## NaPbBiO3 (P21/m)
r²SCAN+rVV10 shifted to the HSE06 gap results
n(589 nm) at 28° from c: 2.28
real part of the refractive index at 589 nm with the electric field 37° off the a axis: 2.41
index of refraction for b-polarized light (589 nm): 2.52

## triclinic C7H20ClO2PSi2 (P-1)
r²SCAN+rVV10 shifted to the HSE06 gap results
real part of the refractive index at 589 nm with the electric field 36° off the a axis: 1.60
n(589 nm) at 24° from c: 1.63
principal refractive index at 589 nm approximately along b*: 1.66